DFT results

Crystal	Space group	System	Method	Remark	Result
monoclinic HfO2	P21/c	La on Hf's site next to Ta on Hf's site, charge +1, spin 1/2, about C1 symmetry	r2SCAN on HSE06 geometries	-	integrated spin density summed over all Hf sites -0.03 electrons; integrated spin density summed over all La sites 0.03 electrons; integrated spin density summed over all O sites 1.00 electrons; integrated spin density summed over all Ta sites 0.00 electrons
HfZrO4	Pc	Mg_{Hf}–Y_{Hf} complex, spin-1/2 center of approximate C1 symmetry in the 0 charge state, polar o-phase, Hf and Zr ordered on alternate (001) planes	HSE06	a lower, rearranged state exists	integrated spin density summed over all Hf sites -0.01 electrons; integrated spin density summed over all Mg sites 0.00 electrons; integrated spin density summed over all O sites 1.03 electrons; integrated spin density summed over all Y sites 0.00 electrons; integrated spin density summed over all Zr sites -0.03 electrons